1. rock salt MgS, temperature: 300, grain: 20: Boltzmann equation in PBEsol mean κL at 300 K (BTE, PBEsol) 17.61 W/m·K, smallest principal value of the PBEsol BTE lattice thermal conductivity tensor at 300 K 17.61 W/m·K, ratio of highest to lowest directional lattice thermal conductivity at 300 K from the Boltzmann transport equation with PBEsol 1.00, average fractional linewidth Γ/ω at T = 300 K from the phonon BTE with PBEsol force constants 1.34 %, interband tunnelling share of κ_lat at 300 K (Boltzmann equation, PBEsol functional) 1.01 %, PBEsol mean LTC in 20 nm grains at 300 K from Boltzmann transport theory 8.02 W/m·K
2. MgO, temperature: 300: Boltzmann equation in PBEsol mean κL at 300 K (BTE, PBEsol) 53.64 W/m·K, smallest principal value of the PBEsol BTE lattice thermal conductivity tensor at 300 K 53.64 W/m·K, ratio of highest to lowest directional lattice thermal conductivity at 300 K from the Boltzmann transport equation with PBEsol 1.00, average fractional linewidth Γ/ω at T = 300 K from the phonon BTE with PBEsol force constants 0.77 %, interband tunnelling share of κ_lat at 300 K (Boltzmann equation, PBEsol functional) 0.41 %; vs measured: thermal conductivity = 37.7 W/(m K) (298 K)
3. Ag2CdSiTe4 [I-42m], temperature: 300: Boltzmann equation in PBEsol mean κL at 300 K (BTE, PBEsol) 1.24 W/m·K, smallest principal value of the PBEsol BTE lattice thermal conductivity tensor at 300 K 1.10 W/m·K, ratio of highest to lowest directional lattice thermal conductivity at 300 K from the Boltzmann transport equation with PBEsol 1.19, average fractional linewidth Γ/ω at T = 300 K from the phonon BTE with PBEsol force constants 3.96 %, interband tunnelling share of κ_lat at 300 K (Boltzmann equation, PBEsol functional) 6.90 %
4. AuCdCuSiTe4 [I-4], temperature: 300: Boltzmann equation in PBEsol (remark: without scattering by electrons) mean κL at 300 K (BTE, PBEsol) 1.23 W/m·K, smallest principal value of the PBEsol BTE lattice thermal conductivity tensor at 300 K 1.22 W/m·K, ratio of highest to lowest directional lattice thermal conductivity at 300 K from the Boltzmann transport equation with PBEsol 1.02
5. Na2ZnSn4Ge [Cc], temperature: 300: Boltzmann equation in PBEsol mean κL at 300 K (BTE, PBEsol) 0.78 W/m·K, smallest principal value of the PBEsol BTE lattice thermal conductivity tensor at 300 K 0.72 W/m·K, ratio of highest to lowest directional lattice thermal conductivity at 300 K from the Boltzmann transport equation with PBEsol 1.15, average fractional linewidth Γ/ω at T = 300 K from the phonon BTE with PBEsol force constants 3.90 %, interband tunnelling share of κ_lat at 300 K (Boltzmann equation, PBEsol functional) 21.00 %
6. Ga2ZnGeN4 [I-42m], temperature: 300, grain: 20: Boltzmann equation in PBEsol mean κL at 300 K (BTE, PBEsol) 89.11 W/m·K, smallest principal value of the PBEsol BTE lattice thermal conductivity tensor at 300 K 87.55 W/m·K, ratio of highest to lowest directional lattice thermal conductivity at 300 K from the Boltzmann transport equation with PBEsol 1.05, average fractional linewidth Γ/ω at T = 300 K from the phonon BTE with PBEsol force constants 0.38 %, interband tunnelling share of κ_lat at 300 K (Boltzmann equation, PBEsol functional) 0.23 %, PBEsol mean LTC in 20 nm grains at 300 K from Boltzmann transport theory 11.08 W/m·K
7. Sr3Hg3Sb4 [I-43d], temperature: 300: Boltzmann equation in PBEsol mean κL at 300 K (BTE, PBEsol) 0.69 W/m·K, smallest principal value of the PBEsol BTE lattice thermal conductivity tensor at 300 K 0.69 W/m·K, ratio of highest to lowest directional lattice thermal conductivity at 300 K from the Boltzmann transport equation with PBEsol 1.00, average fractional linewidth Γ/ω at T = 300 K from the phonon BTE with PBEsol force constants 3.39 %, interband tunnelling share of κ_lat at 300 K (Boltzmann equation, PBEsol functional) 17.18 %
8. LiK3Si4 [Pnma], temperature: 300: Boltzmann equation in PBEsol mean κL at 300 K (BTE, PBEsol) 0.57 W/m·K, smallest principal value of the PBEsol BTE lattice thermal conductivity tensor at 300 K 0.54 W/m·K, ratio of highest to lowest directional lattice thermal conductivity at 300 K from the Boltzmann transport equation with PBEsol 1.10, average fractional linewidth Γ/ω at T = 300 K from the phonon BTE with PBEsol force constants 5.10 %, interband tunnelling share of κ_lat at 300 K (Boltzmann equation, PBEsol functional) 36.00 %
9. AlGe2Si2As [Pmn21], temperature: 300: Boltzmann equation in PBEsol mean κL at 300 K (BTE, PBEsol) 52.72 W/m·K, smallest principal value of the PBEsol BTE lattice thermal conductivity tensor at 300 K 42.40 W/m·K, ratio of highest to lowest directional lattice thermal conductivity at 300 K from the Boltzmann transport equation with PBEsol 1.56, average fractional linewidth Γ/ω at T = 300 K from the phonon BTE with PBEsol force constants 0.24 %, interband tunnelling share of κ_lat at 300 K (Boltzmann equation, PBEsol functional) 1.39 %
10. HgMgBaSb2 [Pnma], temperature: 300: Boltzmann equation in PBEsol mean κL at 300 K (BTE, PBEsol) 0.44 W/m·K, smallest principal value of the PBEsol BTE lattice thermal conductivity tensor at 300 K 0.29 W/m·K, ratio of highest to lowest directional lattice thermal conductivity at 300 K from the Boltzmann transport equation with PBEsol 2.33, average fractional linewidth Γ/ω at T = 300 K from the phonon BTE with PBEsol force constants 5.66 %, interband tunnelling share of κ_lat at 300 K (Boltzmann equation, PBEsol functional) 25.09 %
11. Be10O7N2 [P3m1], temperature: 300, grain: 20: Boltzmann equation in PBEsol mean κL at 300 K (BTE, PBEsol) 133.56 W/m·K, smallest principal value of the PBEsol BTE lattice thermal conductivity tensor at 300 K 70.27 W/m·K, ratio of highest to lowest directional lattice thermal conductivity at 300 K from the Boltzmann transport equation with PBEsol 2.35, average fractional linewidth Γ/ω at T = 300 K from the phonon BTE with PBEsol force constants 0.28 %, interband tunnelling share of κ_lat at 300 K (Boltzmann equation, PBEsol functional) 0.76 %, PBEsol mean LTC in 20 nm grains at 300 K from Boltzmann transport theory 33.70 W/m·K
12. Mg3N2 [R-3c], temperature: 300: Boltzmann equation in PBEsol mean κL at 300 K (BTE, PBEsol) 14.49 W/m·K, smallest principal value of the PBEsol BTE lattice thermal conductivity tensor at 300 K 13.97 W/m·K, ratio of highest to lowest directional lattice thermal conductivity at 300 K from the Boltzmann transport equation with PBEsol 1.11, average fractional linewidth Γ/ω at T = 300 K from the phonon BTE with PBEsol force constants 1.10 %, interband tunnelling share of κ_lat at 300 K (Boltzmann equation, PBEsol functional) 2.72 %